DFT results

DFT (PBEsol) run on hexagonal MgNiSc (space group P-62m, hexagonal) finished: density of states within about 0.2 eV of the Fermi level = 0.922 states/eV per atom
r2SCAN meta-GGA run on Ag4Al3 (space group R-3m), (11-20) surface, 5.8 Å film (remark: doubtful) finished: density of states within about 0.2 eV of the Fermi level = 0.279 states/eV per atom